Simulation summary

* wurtzite AlAs in P63mc: CHGNet 0.3.0 (machine-learned potential) elastic stiffness constant C44 13.62 GPa, ν (Hill average) 0.405, empirical-model Hv 1.813 GPa, longitudinal acoustic velocity (polycrystalline average) 4.579 km/s, polycrystalline shear wave velocity 1.828 km/s, Debye temperature ΘD from the average sound velocity 215.1 K [measured: AlAs (F-43m): microindentation hardness = 4.8 GPa, longitudinal speed of sound = 5.7 km/s (approximate, derived from GaAs/AlAs superlattice line frequencies with elastic model, along growth axis, Raman folded acoustic phonons), Debye temperature = 416 K (single crystal); AlAs (zincblende, F-43m): Poisson's ratio = 0.26]